Simulation summary

| formula | system | theory | remark | result |
|---|---|---|---|---|
| hydroxylated monoclinic HfO₂ (1̄11) facet with 2.3 terminal OH and 2.3 μ-OH groups per nm² | surface Hf atom (bonded to 6 O, and to Ru of the adsorbate; 1.9 Å below the adsorbate-free surface's top heavy atom) beside the adsorbed product of the step O-H* + Ru(EtCp)2 → O-Ru(EtCp)* + EtCpH, coverage 0.76 per nm² | r2SCAN+rVV10 | the product may have lower forms | shortest Hf–O bond length 2.00 angstrom; maximum Hf–O bond length 2.21 angstrom; Hf–Ru(ads) bond length 2.83 angstrom |
| CH₃-terminated amorphous SiO₂ (4.1 Si-CH₃ nm⁻²) | Hf atom (bonded to 4 O, and to O of the surface) of intact adsorbed Hf(OMe)4, coverage 0.69 per nm² | r2SCAN+rVV10 | one small patch, and a learned potential made the glass | shortest Hf–O bond length 1.91 angstrom; maximum Hf–O bond length 2.14 angstrom; Hf–O(surf) bond length 2.20 angstrom; height above the topmost non-hydrogen atom of the adsorbate-free surface -1.0 angstrom |
| hydroxylated α-Al₂O₃(0001) surface with 15.3 bridging OH groups per nm² | Hf atom (bonded to 4 O, and to O of the surface) of intact adsorbed Hf(OiPr)4, coverage 0.73 per nm² | r2SCAN+rVV10 | - | shortest Hf–O bond length 1.93 angstrom; maximum Hf–O bond length 2.01 angstrom; Hf–O(surf) bond length 2.29 angstrom; height above the topmost non-hydrogen atom of the adsorbate-free surface 2.5 angstrom |